We ran RPBE on W on Si's site in TaSi2 (space group P6222) (remark: not checked against measurements) and found that its formation energy relative to that of W's most stable site (extreme Ta-rich limit, where a native defect costs no energy) is 0.00 eV, its formation energy relative to that of W's most stable site (extreme Si-rich limit, where a native defect costs no energy) is 5.48 eV and its formation energy relative to that of W's most stable site (chemical potentials midway between their two extremes) is 2.66 eV.
When substitutional W (W_Si) in the off-centre configuration in zirconium disilicide (space group No. 63) (4c silicon site, first neighbor another silicon atom 2.39 Å away) is calculated with DFT-PBEsol (remark: not checked against measurements), the formation energy relative to that of W's most stable site (extreme Zr-rich limit, where a native defect costs no energy) is 0.00 eV, the formation energy relative to that of W's most stable site (extreme Si-rich limit, where a native defect costs no energy) is 4.13 eV and the formation energy relative to that of W's most stable site (chemical potentials midway between their two extremes) is 1.40 eV.
When W on Al's site in Ni2Al3 (space group P-3m1) (the 1a Al site) is calculated with RPBE (remark: not checked against measurements), the formation energy relative to that of W's most stable site (extreme Ni-rich limit, where a native defect costs no energy) is 1.12 eV, the formation energy relative to that of W's most stable site (extreme Al-rich limit, where a native defect costs no energy) is 1.72 eV and the formation energy relative to that of W's most stable site (chemical potentials midway between their two extremes) is 1.42 eV.
When W on Zr's site in Al3Zr (space group I4/mmm) (D023 structure) is calculated with RPBE (remark: not checked against measurements), the formation energy relative to that of W's most stable site (extreme Al-rich limit, where a native defect costs no energy) is 0.00 eV, the formation energy relative to that of W's most stable site (extreme Zr-rich limit, where a native defect costs no energy) is 1.10 eV and the formation energy relative to that of W's most stable site (chemical potentials midway between their two extremes) is 0.00 eV.
We ran DFT-r2SCAN on tungsten substituting for silicon (W_Si) in platinum silicide (space group No. 62) (remark: not checked against measurements; the crystal distorts easily, so it may depend on the cell) and found that its formation energy relative to that of W's most stable site (extreme Pt-rich limit, where a native defect costs no energy) is 2.98 eV, its formation energy relative to that of W's most stable site (extreme Si-rich limit, where a native defect costs no energy) is 4.10 eV and its formation energy relative to that of W's most stable site (chemical potentials midway between their two extremes) is 3.54 eV.